Simulation summary

We ran HSE on HfU₃N₄ (space group #221) (remark: doubtful) and found that its maximum zone-centre vibrational frequency of the computational cell is 475.4 cm^-1 and its excess enthalpy over a mechanical mixture of Fm3̄m UN and Fm3̄m HfN is -4.563 meV per atom.
When SrCe₂Au₆Ge₆ (space group #69) is calculated with SevenNet-l3i5 (machine-learned potential), the maximum zone-centre vibrational frequency of the computational cell is 214.6 cm^-1.
When TiNb5W2Co4 (space group I4/mmm) is calculated with SevenNet-0 (machine-learned potential), the maximum zone-centre vibrational frequency of the computational cell is 189.8 cm^-1 and the excess enthalpy over a mechanical mixture of P4/mmm Ti₃WCo₂ and P4/mmm Nb₃WCo₂ is 3.549 meV per atom.
When Sr₂ZrTaO₆ (space group #225) is calculated with HSE, the maximum zone-centre vibrational frequency of the computational cell is 827.1 cm^-1, the ν (Hill average) is 0.300, the vL (polycrystal) is 6.676 km/s, the transverse acoustic velocity vT in polycrystalline form is 3.568 km/s and the θD from elastic constants is 497.1 K.
We ran MACE-MPA-0 (machine-learned potential) on Ba₃SrTaNbO₉ (space group #156) and found that its maximum zone-centre vibrational frequency of the computational cell is 800.2 cm^-1.
When La₄ZrTi₃Si₄ (space group #121) is calculated with PET-OMAD-S (machine-learned potential), the maximum zone-centre vibrational frequency of the computational cell is 297.9 cm^-1 and the excess enthalpy over a mechanical mixture of P4/nmm LaZrSi and P4/nmm LaTiSi is 6.098 meV per atom.
When CaPbGeO₄ (space group #43) is calculated with PBEsol0, the maximum zone-centre vibrational frequency of the computational cell is 780.3 cm^-1.
We ran MACE-MPA-0+D3(BJ) (machine-learned potential) on LaGa₃Al₄O₁₂ (space group #8) and found that its maximum zone-centre vibrational frequency of the computational cell is 839.7 cm^-1.
When Be₃Zn₂CdSe₃Te₃ (space group #157) is calculated with GGA-PBEsol, the maximum zone-centre vibrational frequency of the computational cell is 505.9 cm^-1 and the excess enthalpy over a mechanical mixture of P3m1 BeCdSeTe and P3m1 BeZnSeTe is -2.840 meV per atom.
When BaSrAs4F16 (space group C2/m) is calculated with SevenNet-l3i5+D3(BJ) (machine-learned potential), the maximum zone-centre vibrational frequency of the computational cell is 597.5 cm^-1.
We ran SevenNet-l3i5 (machine-learned potential) on PbTaNbV₂O₁₁ (space group #160) and found that its maximum zone-centre vibrational frequency of the computational cell is 991.5 cm^-1.
When Co₄Ag₄Cu₃Ru (space group #8) is calculated with MACE-MPA-0 (machine-learned potential), the maximum zone-centre vibrational frequency of the computational cell is 234.8 cm^-1.
When AgHg₂InSe₂S₂ (space group #42) is calculated with PET-MAD-S 1.6 (machine-learned potential), the maximum zone-centre vibrational frequency of the computational cell is 287.3 cm^-1 and the excess enthalpy over a mechanical mixture of I4̄2m AgHg₂InS₄ and I4̄2m AgHg₂InSe₄ is 3.178 meV per atom.
When La₄Al₃GaO₁₂ (space group #2) is calculated with r²SCAN, the maximum zone-centre vibrational frequency of the computational cell is 757.9 cm^-1.
When rhombohedral KO₃I is calculated with SevenNet-0 (machine-learned potential), the maximum zone-centre vibrational frequency of the computational cell is 781.0 cm^-1.
We ran SevenNet-l3i5 (machine-learned potential) on K₂NaLiPbO₄ (space group #8) and found that its maximum zone-centre vibrational frequency of the computational cell is 652.9 cm^-1.
We ran MACE-MPA-0 (machine-learned potential) on Ba3CaPd2O6 (space group C2) and found that its maximum zone-centre vibrational frequency of the computational cell is 473.8 cm^-1 and its excess enthalpy over a mechanical mixture of Immm Ba₂PdO₃ and Immm Ca₂PdO₃ is 33.06 meV per atom.
We ran PET-OMat-S (machine-learned potential) on A15 Nb₃Pb and found that its maximum zone-centre vibrational frequency of the computational cell is 169.6 cm^-1.
When Sc₄Sb₄Se₃S (space group #107) is calculated with PET-OMAD-S (machine-learned potential), the maximum zone-centre vibrational frequency of the computational cell is 252.2 cm^-1 and the excess enthalpy over a mechanical mixture of P4/nmm ScSbS and P4/nmm ScSbSe is 5.532 meV per atom.
When K₂Na₃LiNi₂O₄ (space group #21) is calculated with PET-OMat-S (machine-learned potential), the maximum zone-centre vibrational frequency of the computational cell is 659.2 cm^-1 and the excess enthalpy over a mechanical mixture of I4/mmm KNa₂NiO₂ and I4/mmm KLi₂NiO₂ is 12.68 meV per atom.
We ran SevenNet-0 (machine-learned potential) on Ce₂S₃O (space group #224) and found that its maximum zone-centre vibrational frequency of the computational cell is 316.7 cm^-1.
We ran WC on K₂IBr₃ (space group #12) and found that its maximum zone-centre vibrational frequency of the computational cell is 186.8 cm^-1.
When Mg3Tl4Al2 (space group C2/m) is calculated with MACE-MPA-0 (machine-learned potential), the maximum zone-centre vibrational frequency of the computational cell is 191.7 cm^-1.
When NaAg₃ZrSe₂S₂ (space group #35) is calculated with Hartree-Fock, the maximum zone-centre vibrational frequency of the computational cell is 377.3 cm^-1 and the excess enthalpy over a mechanical mixture of P4̄3m NaAg₃ZrSe₄ and P4̄3m NaAg₃ZrS₄ is -1.467 meV per atom.
When CoNi₃In₁₂ (space group #38) is calculated with PET-OMat-S (machine-learned potential), the maximum zone-centre vibrational frequency of the computational cell is 215.5 cm^-1 and the excess enthalpy over a mechanical mixture of P42/mnm CoIn₃ and P42/mnm NiIn₃ is 0.600 meV per atom.
We ran SevenNet-0 (machine-learned potential) on HfZr₅MnZn₅ (space group #44) and found that its maximum zone-centre vibrational frequency of the computational cell is 169.8 cm^-1 and its excess enthalpy over a mechanical mixture of Immm Zr₆MnZn₅ and Immm Hf₆MnZn₅ is -4.916 meV per atom.
We ran HISS on Li₂UF₈ (space group #139) and found that its maximum zone-centre vibrational frequency of the computational cell is 631.9 cm^-1.
When KNa₇O₄ (space group #156) is calculated with GGA-PBEsol, the maximum zone-centre vibrational frequency of the computational cell is 396.6 cm^-1 and the excess enthalpy over a mechanical mixture of P3̄m1 Na₂O and P3̄m1 K₂O is -2.345 meV per atom.
When K2SBr5Cl (space group I4mm) is calculated with PET-MAD-S 1.6+D3(BJ) (machine-learned potential), the maximum zone-centre vibrational frequency of the computational cell is 329.5 cm^-1.
When La₃YAg₄O₄ (space group #107) is calculated with SevenNet-l3i5 (machine-learned potential), the maximum zone-centre vibrational frequency of the computational cell is 533.5 cm^-1 and the excess enthalpy over a mechanical mixture of P4/nmm LaAgO and P4/nmm YAgO is 6.3 meV per atom.
We ran GGA-PBEsol on La₂Bi₂O₄TeSe (space group #6) and found that its maximum zone-centre vibrational frequency of the computational cell is 439.5 cm^-1 and its excess enthalpy over a mechanical mixture of P21/m LaBiO₂Se and P21/m LaBiO₂Te is 10.37 meV per atom.
When Y2Ir6B (space group Fm-3m) is calculated with GGA-PBEsol, the maximum zone-centre vibrational frequency of the computational cell is 618.4 cm^-1, the ν (Hill average) is 0.280, the vL (polycrystal) is 5.024 km/s, the transverse acoustic velocity vT in polycrystalline form is 2.776 km/s and the θD from elastic constants is 373.0 K.